| compound | symmetry | method | remark | surface energy [J/m²] |
|---|---|---|---|---|
| K2HfO3 (210) surface | Pmc21 | r²SCAN | perhaps lowered by a distortion | 0.6 |